Calculated properties

surface reaction cyclo[CH(SiI)CHCHCHCH]* → (C5H5)* + SiI* over the Ni/Si-terminated (111) plane of NiSi / rev-vdW-DF2 (remark: the barrier may be too low, as DFT didn't follow the whole path) / Si-C distance in the transition state (breaking bond) 2.85 Å / magnitude of the transition state's imaginary frequency (rigid slab) 57 cm-1 / net Bader charge on the adsorbate in the transition state -0.99 e / zero-point correction to the forward barrier -0.03 eV
gas-phase reaction of IrCl(CO)2 with SiH2Cl2 giving the oxidative-addition product Ir(SiH2Cl)Cl2(CO)2 / PBE0-D3(BJ)//ωB97X-D3(BJ) (remark: the same calculation in ωB97M-V missed its lab check on activation energies) / activation enthalpy at 298 K (from separated reactants, singlet path) -40.8 kJ/mol
glassy HfSiO4, reaction Hf-O + H2O → Hf-OH + H-O of one molecule with one Hf-O bond, at a 1.98 Å scissile bond chosen as representative, where the attacked hafnium has 6 O ligands and the leaving oxygen binds 1 Si and 1 Hf at 134° to the bond / transition-state theory on r²SCAN+rVV10 (remark: not checked against measurements; a learned potential made the glass; other bonds change too; may be several orders of magnitude too high; the search is unsure in glasses with a metal; includes the molecule's move from another atom, where it may react more easily; the attacked bond doesn't fully break; no tunnelling or back reaction) / log10 of the rate constant in s⁻¹ (once the molecule is beside the bond, 25 °C) -15.4
α-cristobalite SiO2(101) with 4.9 single silanols per nm², etch step (*O)3HfF + HF(g) → (*O)2HfF2···*OH (HF adding across the Hf-O back bond; Hf in place of the reacting Si atom), 1.63 nm² cell / RPBE//r²SCAN+rVV10 (remark: r2SCAN+rVV10 missed its lab check on barriers; a lower path may exist) / activation barrier (from the adsorbed state) 0.32 eV / transition-state energy (relative to the separated reactants) -0.04 eV / reverse barrier 0.36 eV